{"formula": "LaLuY2O6", "sg": "Pm, No. 6", "xc": "HSE06", "theoretical band gap [eV]": 5.4}
{"formula": "In3Ga2Al2P7", "sg": "R3m", "xc": "r2SCAN", "mean electron effective mass [m_e]": 0.15}
{"formula": "lead(IV) fluoride", "sg": "I4/mmm, No. 139", "case": "+1.5% isotropic strain within the (001) plane", "xc": "LDA", "energy relative to the unstrained cell [meV/atom]": 4.682, "mean in-plane stress, positive in tension [GPa]": 3.656}
{"formula": "PtPbSe", "sg": "Pca2_1, No. 29", "xc": "PBEsol", "theoretical band gap [eV]": 0.0}
{"formula": "Sr4Mn4Sn3Ge", "sg": "I4mm", "xc": "HSE06", "remark": "not the ground state", "net magnetic moment [μB/atom]": 1.6}
{"formula": "CaZnSn", "sg": "P6_3/mmc, No. 194", "case": "in the BaZnSn lattice", "xc": "PBEsol", "theoretical band gap [eV]": 0.0}
{"formula": "Y2PtCu", "sg": "Fm-3m, No. 225", "case": "in the Y2PtAg lattice", "xc": "r2SCAN", "density of states within about 0.2 eV of the Fermi level [states/eV per atom]": 0.625, "mean Fermi velocity [10⁵ m/s]": 5.692}
{"formula": "TaCoRh2", "sg": "P4/mmm", "xc": "PBEsol", "remark": "without LO-TO splitting", "highest zone-center phonon frequency [cm-1]": 243}
{"formula": "In4Al2AsPSb4", "sg": "C2", "case": "at 2 GPa", "xc": "HSE06", "lattice constant a [Å]": 6.152, "lattice constant b [Å]": 18.47, "lattice constant c [Å]": 6.153, "density [g/cm³]": 5.255, "mean distance to the nearest neighbour [Å]": 2.608, "shortest distance from In to its first shell of neighbours [Å]": 2.583}
{"formula": "ordered Hf0.25Zr0.75O2", "sg": "Pmm2, No. 25", "xc": "MS0", "volume [Å³/atom]": 21}
{"formula": "HfAl3", "sg": "Pm-3m", "case": "at 12 GPa", "xc": "PBEsol", "remark": "without LO-TO splitting", "highest zone-center phonon frequency [cm-1]": 372}
{"formula": "YAuSO", "sg": "Cm, No. 8", "xc": "PBEsol", "remark": "doubtful: the cell and its end members may not have kept one structure", "energy of mixing from YAuO2 and YAuS2 in the R-3m structure [meV/atom]": 22.31}
{"formula": "MoW2N6", "sg": "C222, No. 21", "xc": "r2SCAN", "density [g/cm³]": 4.888, "mean distance to the nearest neighbour [Å]": 1.839, "lattice constant a [Å]": 5.807, "lattice constant b [Å]": 10.04, "lattice constant c [Å]": 6.384, "mean distance from W to its 4 nearest neighbours [Å]": 1.843}
{"formula": "Mo3Ni", "sg": "Pm-3n, No. 223", "case": "in the Ta3Ni lattice", "xc": "LDA", "density of states within about 0.2 eV of the Fermi level [states/eV per atom]": 1.263, "largest spin moment on one atom [μB]": 0.000}
{"formula": "SrPtO3", "sg": "Imma", "case": "+1% biaxial strain in the (100) plane", "xc": "HISS", "volume [Å³/atom]": 12}
{"formula": "GeSnTeSe", "sg": "Cm", "xc": "PBEsol", "volume [Å³/atom]": 26}
{"formula": "MgHg3S2Te2", "sg": "Pm", "xc": "HISS+SOC", "theoretical band gap [eV]": 0.6}
{"formula": "Al3As2N", "sg": "Cmc2_1, No. 36", "xc": "TASK", "theoretical band gap [eV]": 2.6}
{"formula": "rhombohedral indium zinc sulfide", "sg": "R3m, No. 160", "case": "+1.5% isotropic strain within the (0001) plane", "xc": "HSE06+D3", "remark": "without LO-TO splitting", "highest zone-center phonon frequency [cm-1]": 375}
{"formula": "NaLiSrSiO4", "sg": "I-4, No. 82", "case": "(001)-plane biaxial strain: -3%, cell clamped out of plane", "xc": "vdW-DF2", "energy relative to the unstrained cell [meV/atom]": 17.21, "mean in-plane stress, positive in tension [GPa]": -7.622}
{"formula": "TaRh2", "sg": "Cmcm", "case": "-3.6% biaxial strain in the (010) plane", "xc": "optB88-vdW", "volume [Å³/atom]": 15}
{"formula": "Fr5CuO2Po", "sg": "P4/mmm, No. 123", "case": "uniaxially strained by +0.5% along [110]", "xc": "r2SCAN", "lowest optical phonon at the zone centre (negative if imaginary) [cm⁻¹]": 26.23}
{"formula": "InScO3", "sg": "R32, No. 155", "xc": "r2SCAN", "volume [Å³/atom]": 12}
{"formula": "B2NP", "sg": "I-42d, No. 122", "case": "uniaxially strained by +1% along [100]", "xc": "HSE06", "theoretical smallest direct gap [eV]": 3.254}